First-principles data

| Crystal | Space group | System | Functional | Remark | Result |
|---|---|---|---|---|---|
| amorphous 4:2:3 indium-gallium-zinc oxide | - | O atom (bonded to 2 In, 1 Ga and 1 Zn; 2.71 Å from the defect) at interstitial H (charge -1; as H on metal; nearest metals In at 2.0 Å, In at 2.0 Å, In at 2.3 Å, Zn at 3.0 Å and Zn at 3.0 Å) | r2SCAN meta-GGA | not checked against measurements; a learned potential made the glass; usually not the lowest form at this charge; includes a lasting rearrangement of the glass; without the cell's charged background, about 0.2 eV higher per unit of positive charge; with the core hole its sign may differ | initial-state O 1s binding-energy shift (relative to its element's mean in the defect-free film) 0.15 eV; initial-state O 1s binding-energy shift (relative to the same atom without the defect) -0.04 eV |
| subsurface interstitial F under the Si-terminated tetragonal MoSi2(112) surface | - | the most weakly bound atom of an adsorbed layer of 4.8 F atoms/nm² (4 per cell), with the others left on the surface, most stable site 2.15 to 4.3 Å deep | r2SCAN+rVV10 on rescaled rev-vdW-DF2 geometries | the same calculation in rev-vdW-DF2 missed its lab check on pure metals; metastable, as a structure with a displaced host atom lies lower | energy relative to F on the surface 5.79 eV |
| Si-I | - | vacancy-F pair (V_{Si}–Fᵢ), charge 0, spin 1/2, about Cs symmetry, nucleus: Si with 4 Si at 2.35 to 2.36 Å, 3.72 Å from the atom with the most spin | r2SCAN on HSE06 geometries | the isotropic part lacks core polarization | isotropic ²⁹Si hyperfine coupling a -39.1 MHz; axial ²⁹Si hyperfine coupling b (A∥ = a + 2b) -4.49 MHz |
| otherwise clean Si(001)-2×1 with one C atom as the first atom's dimer partner | - | reaction Cl* + H* → HCl(g) (recombinative desorption) at neighbouring atoms of two dimers in one row (Si-Cl and Si-H), 2.36 nm² simulation cell | rev-vdW-DF2//r2SCAN+rVV10 | r2SCAN+rVV10 missed its lab check on barriers; no saddle was found | activation barrier (from the start of the path) 2.28 eV; overall barrier (largest rise from any state to a later one, desorption included) 2.32 eV |
| gas-phase dissociative electron attachment e⁻ + PH2Me → PH2 + CH3⁻ | - | - | CCSD(T)//ωB97X-D3(BJ) | not checked against measurements | thermochemical threshold energy at 0 K 2.92 eV |
| conversion of H₂O and SiF₂(OH)₂ to HF and SiF(OH)₃ in an aqueous medium | - | undissociated solutes at 1 mol L⁻¹ in pure water, no explicit solvent molecules | ωB97M-V/C-PCM//B3LYP-D4 | checked against only a few measurements | Gibbs energy of reaction at 25 °C 26.2 kJ/mol |
| cubic TaC | Fm3̄m | Ta lattice sites left vacant at random, 5.8 defects per 100 lattice sites, i.e. 12% of the Ta sublattice | r2SCAN on PBEsol geometries | some light atoms bonded to each other | rough share of the projected density of states at the Fermi level (on Ta) 77 %; rough share of the projected density of states at the Fermi level (on C) 23 % |
| the reaction Co(iPr-dad)2(g) + 2 SiH4(g) → CoSi2(s) + 8/3 CH3CCH(g) + 2 CH3CN(g) + C2H4(g) + 2 HCN(g) + 26/3 H2(g) | - | iPr-dad: 1,4-diisopropyl-1,4-diazabutadiene | rev-vdW-DF2 | this method missed its lab check, putting depositions too far uphill | electronic reaction energy 10.66 eV; reaction free energy with each gas at 1 bar (200 °C) -0.45 eV; reaction free energy with each gas at 1 bar (300 °C) -2.39 eV; reaction free energy with each gas at 1 bar (400 °C) -4.35 eV |
| reaction of adsorbed NH₃ with adsorbed O to give adsorbed NH₂ and adsorbed OH on Rh(111) pre-covered with 9.9 O atoms per nm² | - | periodic surface cell of 1.01 square nanometres | r2SCAN+rVV10//rev-vdW-DF2 | not checked against measurements; the layer rearranges into a higher form than its reference, and a lower one may exist; the search may have missed a lower arrangement of the layer; the slab's lower magnetic state isn't used | reaction energy (each species adsorbed separately) 0.54 eV |
| reaction 3 MoO2I2(g) + 4 CO(g) → Mo(s) + 2 MoOI3(g) + 4 CO2(g) | - | - | r2SCAN+rVV10//rev-vdW-DF2 | this method missed its lab check, putting depositions too far uphill | electronic reaction energy -3.40 eV; reaction free energy with each gas at 1 bar (200 °C) -2.21 eV; reaction free energy with each gas at 1 bar (300 °C) -2.02 eV; reaction free energy with each gas at 1 bar (400 °C) -1.83 eV |
| w-Al₀.₇₅Sc₀.₂₅N with 18.8% Zr and 6.25% compensating vacancies on the cation sublattice | - | no applied stress, one SQS realization with cell contents Al₂₄Sc₁₂Zr₉N₄₈ | DFT-LDA | - | longitudinal sound speed along c at open circuit 7.34 km/s |
| cubic LuRh₃C | Pm3̄m | r²SCAN geometry | r2SCAN meta-GGA | - | mean Fermi velocity 5.18 ×10⁵ m/s |